{"compound": "bare Rh(111) surface", "system": "C atom (bonded to 3 H and N; one of 8 alike) of intact adsorbed Zr(NMe2)4, θ = 1.01 nm⁻²", "method": "PBEsol ΔSCF on r2SCAN+rVV10 geometries", "remark": "not checked against measurements", "ΔEB(C 1s) relative to C bound to 3 H and N in TDMAZr vapor, vacuum-referenced by adding the adsorbate-free surface's work function [eV]": -0.26}
{"compound": "α-cristobalite SiO2(101) with 4.9 single silanols per nm²", "system": "C atom (in a molecule with no bond to the surface; bonded to 2 H, C and S) of intact adsorbed BuSH, coverage 0.61 per nm²", "method": "PBEsol ΔSCF on r2SCAN+rVV10 geometries", "remark": "not checked against measurements", "core-level C 1s binding-energy shift (relative to C bonded to 2 H, C and S in gaseous BuSH) [eV]": -0.34}
{"compound": "p(2×1)-O/Mo(110) (0.5 ML, threefold hollow)", "system": "C atom (bonded to 3 H and N; C-N 1.48 Å; one of 5 alike) of intact adsorbed HfCp(NMe2)3, θ = 0.89 nm⁻²", "method": "RPBE ΔSCF on r2SCAN+rVV10 geometries", "remark": "not checked against measurements; at best metastable, as a reacted form is lower", "EB(C 1s) + Φ(adsorbate-free surface) − EB(C 1s, C bonded to 3 H and N in gas-phase HfCp(NMe2)3) [eV]": -0.61}
{"compound": "bare Co(0001) surface", "system": "C atom (bonded to 3 H and S) of intact adsorbed MeSH, θ = 1.19 nm⁻²", "method": "RPBE ΔSCF on r2SCAN+rVV10 geometries", "remark": "not checked against measurements; at best metastable, as a reacted form is lower", "core-level C 1s binding-energy shift (relative to C bonded to 3 H and S in gaseous MeSH, after adding the adsorbate-free surface's work function) [eV]": -1.74}
{"compound": "bare Ru(0001)", "system": "C atom (in C4H9S; bonded to 2 H, C and S) of reacted BuSH (split into C4H9S (on Ru) and H (on Ru)), coverage 0.99 per nm²", "method": "r2SCAN ΔSCF on r2SCAN+rVV10 geometries", "remark": "not checked against measurements; other products may be lower", "core-level C 1s binding-energy shift (relative to C bonded to 2 H, C and S in gaseous BuSH, after adding the adsorbate-free surface's work function) [eV]": -1.37, "initial-state part of the C 1s shift (relative to C bonded to 2 H, C and S in gaseous BuSH, after adding the adsorbate-free surface's work function) [eV]": 1.41, "final-state (screening) part of the C 1s shift (relative to C bonded to 2 H, C and S in gaseous BuSH, after adding the adsorbate-free surface's work function) [eV]": -2.78}
{"compound": "amorphous HfO2 surface at a coverage of 6.7 OH per nm²", "system": "C atom (bonded to H, 2 C and Mg; one of 6 alike) of intact adsorbed MgCp2, θ = 0.84 nm⁻²", "method": "PBEsol ΔSCF on r2SCAN+rVV10 geometries", "remark": "not checked against measurements; one small patch, and a learned potential made the glass; partly dissociated, with a bond stretched by over 18%", "C 1s CLS (zero at C attached to H, 2 C and Mg in gas-phase Mg(Cp)2) [eV]": -1.98}
{"compound": "adsorbate-free Si(100) with buckled Si-Si dimers in a p(2×2) arrangement", "system": "C atom (in C4H10N; bonded to 3 H and C; one of 2 alike) of reacted SiH3(NEt2) (split into SiH3 (on Si) and C4H10N (on Si)), θ = 0.85 nm⁻²", "method": "PBEsol ΔSCF on r2SCAN+rVV10 geometries", "remark": "not checked against measurements; other products may be lower", "core-level C 1s binding-energy shift (relative to C bonded to 3 H and C in gaseous SiH3(NEt2)) [eV]": -0.94}
{"compound": "hydroxylated MgO(111) surface with 13.1 bridging OH groups per nm²", "system": "C atom (in C6H6N; bonded to N and 2 C) of the adsorbed product of the step OH* + aniline → NHPh* + H2O, θ = 1.09 nm⁻²", "method": "HSE06 ΔSCF on r2SCAN+rVV10 geometries", "remark": "not checked against measurements; the product may have lower forms", "C 1s binding energy shift vs. C bound to N and 2 C in gaseous aniline [eV]": -2.89}
{"compound": "(10-10) surface of β-Si3N4 with NH2 and NH coverages of 4.5 and 4.5 nm⁻²", "system": "C atom (in C3H9Si; bonded to 3 H and Si; one of 3 alike) of the adsorbed product of the step N-H* + SiMe3(NMe2) → N-SiMe3* + HNMe2, θ = 0.76 nm⁻²", "method": "PBEsol ΔSCF on r2SCAN+rVV10 geometries", "remark": "not checked against measurements; the product may have lower forms", "XPS chemical shift of C 1s with respect to C bonded to 3 H and one Si in gaseous (dimethylamino)trimethylsilane [eV]": -1.12}
{"compound": "bare TiN(100)", "system": "C atom (bonded to O and Ru, and to Ti of the surface; one of 2 alike) of intact adsorbed tricarbonyl(2,3-dimethylbutadiene)ruthenium, coverage 0.86 per nm²", "method": "PBEsol ΔSCF on r2SCAN+rVV10 geometries", "remark": "not checked against measurements", "C 1s CLS with the bare-surface work function added, vs. gaseous Ru(dmbd)(CO)3 (C site bonded to O and Ru) [eV]": -4.48}
{"compound": "hydroxylated anatase TiO2(001) at a terminal OH coverage of 4.7 nm⁻²", "system": "C atom (in C2H5Zn; bonded to 2 H, C and Zn) of the adsorbed product of the step O-H* + ZnEt2 → O-ZnEt* + C2H6, θ = 0.78 nm⁻²", "method": "PBEsol ΔSCF on r2SCAN+rVV10 geometries", "remark": "not checked against measurements; the real surface's full reconstruction is left out; the product may have lower forms", "core-level C 1s binding-energy shift (relative to C bonded to 2 H, C and Zn in gaseous ZnEt2) [eV]": -0.56}
{"compound": "bare amorphous InGaZnO4", "system": "C atom (bonded to 3 H and N; one of 6 alike) of intact adsorbed HfCp(NMe2)3, coverage 0.86 per nm²", "method": "HSE06 ΔSCF on r2SCAN+rVV10 geometries", "remark": "not checked against measurements; one small patch, and a learned potential made the glass", "C 1s binding energy shift vs. C bound to 3 H and N in HfCp(NMe2)3 vapor [eV]": 0.31}
{"compound": "clean (110) surface of RuAl", "system": "C atom (bonded to 3 F and C) of intact adsorbed CF3COOH, θ = 1.00 nm⁻²", "method": "RPBE ΔSCF on r2SCAN+rVV10 geometries", "remark": "not checked against measurements", "C 1s XPS chemical shift vs. C bonded to 3 F and C in CF3COOH vapor with the adsorbate-free substrate's work function added [eV]": -2.66}
{"compound": "Al2O3(0001) (α phase, clean surface)", "system": "C atom (bonded to H and 2 C, and to Al of the surface) of intact adsorbed thiophene, θ = 0.73 nm⁻²", "method": "r2SCAN ΔSCF on r2SCAN+rVV10 geometries", "remark": "not checked against measurements", "core-level C 1s binding-energy shift (relative to C bonded to H and 2 C in gaseous thiophene) [eV]": 0.28, "initial-state part of the C 1s shift (relative to C bonded to H and 2 C in gaseous thiophene) [eV]": 1.20, "final-state (screening) part of the C 1s shift (relative to C bonded to H and 2 C in gaseous thiophene) [eV]": -0.92}
{"compound": "hydroxylated w-ZnO(0001) with a bridging OH coverage of 5.6 nm⁻²", "system": "C atom (in C2F3O2; bonded to 3 F and C) of the adsorbed product of the step OH* + CF3COOH → O2CCF3* + H2O, θ = 0.92 nm⁻²", "method": "PBEsol ΔSCF on r2SCAN+rVV10 geometries", "remark": "not checked against measurements; the slab has an unscreened polarization field; the product may have lower forms; less sure, as electrons probably drifted into a level that the hole pulls down", "C 1s XPS chemical shift referenced to the C atom bonded to C and 3 F in the free CF3COOH molecule [eV]": -3.09}
{"compound": "hydroxylated monoclinic ZrO2(-111) surface (4.5 bridging OH/nm²)", "system": "C atom (in C9H17N2O3Zr; bonded to H, 2 C and Zr; C-C 1.41 to 1.52 Å, C-Zr 2.50 Å; one of 2 alike) of the adsorbed product of the step O-Zr(C5H5)(NMe2)2* + O3 → O-Zr(NMe2)2(C5H5O3)* (earlier: ZrCp(NMe2)3 binds at O-H and loses NMe2 as HNMe2), θ = 0.75 nm⁻²", "method": "HSE06 ΔSCF on r2SCAN+rVV10 geometries", "remark": "not checked against measurements; the product may have lower forms", "core-level C 1s binding-energy shift (relative to C bonded to H, 2 C and Zr in gaseous ZrCp(NMe2)3) [eV]": -1.40}
{"compound": "bare Al(111) surface", "system": "C atom (bonded to 3 H and C; one of 2 alike) of intact adsorbed acetylacetone (enol), θ = 0.91 nm⁻²", "method": "PBEsol ΔSCF on r2SCAN+rVV10 geometries", "remark": "not checked against measurements; the hole is probably overscreened in this small cell", "core-level C 1s binding-energy shift (relative to C bonded to 3 H and C in gaseous Hacac, 1.50 Å from its heavy neighbour, after adding the adsorbate-free surface's work function) [eV]": -1.53}
{"compound": "bare Pt(111) surface", "system": "C atom (in C5H5; bonded to H and 2 C, and to Pt of the surface; one of 5 alike) of the adsorbed product of the step RuCp2 → Ru(C5H5)* + C5H5*, θ = 0.94 nm⁻²", "method": "PBEsol ΔSCF on r2SCAN+rVV10 geometries", "remark": "not checked against measurements; the program warned about the relaxation's electronic state; the product may have lower forms", "EB(C 1s) + Φ(adsorbate-free surface) − EB(C 1s, C bonded to H, 2 C and Ru in RuCp2 gas) [eV]": 0.06}
{"compound": "SiO2/4H-SiC(11-20)", "system": "C atom (bonded to 4 Si at 1.87 to 1.88 Å; 0.8 Å into the 4H-SiC from the interface) in a stack", "method": "r2SCAN ΔSCF on HSE06 geometries", "remark": "atoms' shifts narrowly missed their lab check; one small model of the interface", "C 1s BE shift (reference: mean peak position inside the 4H-SiC) [eV]": 0.11}
{"compound": "bare bixbyite In2O3(111)", "system": "C atom (in C3H9Si; bonded to 3 H and Si; one of 3 alike) of reacted SiMe3Cl (split into C3H9Si (on O) and Cl (on In)), coverage 0.56 per nm²", "method": "HSE06 ΔSCF on r2SCAN+rVV10 geometries", "remark": "not checked against measurements; other products may be lower", "ΔEB(C 1s) relative to C bound to one Si and 3 H in gaseous (CH3)3SiCl [eV]": -1.42}
{"compound": "(111)-oriented CoSi2 with a bare surface ending in the atomic planes Si, Co, Si", "system": "C atom (bonded to 3 H and C; C-C 1.54 Å) of intact adsorbed AlEt3, θ = 0.91 nm⁻²", "method": "PBEsol ΔSCF on r2SCAN+rVV10 geometries", "remark": "not checked against measurements; at best metastable, as a reacted form is lower", "core-level C 1s binding-energy shift (relative to C bonded to 3 H and C in gaseous AlEt3, after adding the adsorbate-free surface's work function) [eV]": -0.94}
{"compound": "O-covered Ir(111) (0.25 ML, fcc sites, 2×2)", "system": "C atom (bonded to H and 2 C, and to Ir of the surface; C-C 1.42 to 1.49 Å, C-surface Ir 2.23 Å) of intact adsorbed pyrrole, θ = 0.98 nm⁻²", "method": "PBEsol ΔSCF on r2SCAN+rVV10 geometries", "remark": "not checked against measurements; a bond of the surface opens", "core-level C 1s binding-energy shift (relative to C bonded to H and 2 C in gaseous pyrrole, after adding the adsorbate-free surface's work function) [eV]": 0.11}
{"compound": "diamond (C)", "system": "Se substitutional, charge 0, atom: C with 3 C at 1.47 to 1.55 Å and 1 Se at 1.83 Å, 1.8 Å from the defect", "method": "PBEsol ΔSCF on r2SCAN geometries", "remark": "such values missed their lab check", "C 1s BE shift vs. pristine crystal [eV]": -1.55}
{"compound": "bare W(110)", "system": "C atom (bonded to H, 2 C and Ru; C-C 1.42 to 1.47 Å, C-Ru 2.17 Å) of intact adsorbed Ru(EtCp)2, coverage 0.88 per nm²", "method": "RPBE ΔSCF on r2SCAN+rVV10 geometries", "remark": "not checked against measurements; partly dissociated, with a bond stretched by over 18%", "shift in carbon 1s binding energy from that of carbon bonded to H, 2 C and Ru in gaseous bis(ethylcyclopentadienyl)ruthenium, 1.43, 1.43 and 2.18 Å from its non-hydrogen neighbors, once the adsorbate-free surface's work function is added [eV]": -0.80}
{"compound": "clean C54-TiSi2(001)", "system": "C atom (bonded to H, 2 C and Ru, and to Ti of the surface; C-C 1.44 Å, C-Ru 2.22 Å, C-surface Ti 2.52 Å) of intact adsorbed RuCp2, θ = 0.64 nm⁻²", "method": "r2SCAN ΔSCF on r2SCAN+rVV10 geometries", "remark": "not checked against measurements; the thin slab distorts; the surface is metastable, as it has a lower form; partly dissociated, with a bond stretched by over 18%", "EB(C 1s) + Φ(adsorbate-free surface) − EB(C 1s, C bonded to H, 2 C and Ru in RuCp2 gas) [eV]": -1.17, "initial-state part of the C 1s shift (relative to C bonded to H, 2 C and Ru in gaseous RuCp2, after adding the adsorbate-free surface's work function) [eV]": 1.12, "final-state (screening) part of the C 1s shift (relative to C bonded to H, 2 C and Ru in gaseous RuCp2, after adding the adsorbate-free surface's work function) [eV]": -2.29}